Crystal; Space group; Functional; Result
TaPtAs; Pnma; PBEsol; E_f -0.29 eV per atom
Sc2Ag; I4/mmm; r2SCAN; "density 5.07 g/cc; energy of cohesion 3.79 eV per atom; D(EF) 0.832 per eV per atom"
Fe2UO6; P-31m; r2SCAN; bulk elastic modulus 201 GPa
ZrCo2Zn; Fm-3m; r2SCAN; "shear modulus 68 GPa; elastic modulus 174 GPa"